## Ga5N4P in I-4m2, -0.5% biaxial strain parallel to (001)
SevenNet-0 (machine-learned potential) results
elastic strain energy: 0.320 meV/atom
mean in-plane stress σ_∥ (positive = tensile): -0.762 GPa

## Nb7Ge in I4/mmm, +1.5% uniaxial deformation along [110]
PET-OMat-S (machine-learned potential) results
elastic strain energy: 1.120 meV/atom
uniaxial stress σ (positive in tension): 1.302 GPa

## Au2Ca2AsSb in P3m1, ε_biax = +3% in the (0001) plane, all other strains zero
r²SCAN results
remark: doubtful
elastic strain energy: 27.36 meV/atom

## NdKO2 in R-3m, +1.5% biaxial strain parallel to (10-10)
MACE-MPA-0 (machine-learned potential) results
elastic strain energy: 3.645 meV/atom
mean in-plane stress σ_∥ (positive = tensile): 2.062 GPa

## WSrBa2O6 in C2/m, +0.75% biaxial strain parallel to (010)
PET-OMAD-S (machine-learned potential) results
elastic strain energy: 1.041 meV/atom
mean in-plane stress σ_∥ (positive = tensile): 1.385 GPa

## beta-plumbous oxide, ε_biax = +3.6% in the (100) plane, all other strains zero
rev-vdW-DF2 results
elastic strain energy: 12.44 meV/atom
mean in-plane stress σ_∥ (positive = tensile): 2.800 GPa

## SC16 gallium monoarsenide, +2% uniaxial deformation along [110]
GGA-PBEsol results
elastic strain energy: 2.730 meV/atom
uniaxial stress σ (positive in tension): 2.111 GPa

## CsInBiH in P3m1, -1% biaxial strain in the (0001) plane
BLYP results
elastic strain energy: 1.032 meV/atom
mean in-plane stress σ_∥ (positive = tensile): -0.432 GPa